## amorphous InGaZnO4 of low density (5.53 g/cm³), O atom (bonded to 1 Ga and 2 Zn; 2.82 Å from the defect) at an O vacancy holding two H (charge 0; as two H on metals; the missing O was bonded to 1 Ga and 2 Zn; nearest metals Zn at 1.7 Å, Ga at 2.2 Å, Zn at 2.6 Å, Zn at 3.3 Å and Ga at 3.7 Å)
LAK on r2SCAN geometries results
remark: such values missed their lab check; a learned potential made the glass; includes a lasting rearrangement of the glass
quadrupole coupling C_Q of ¹⁷O: 3.57 MHz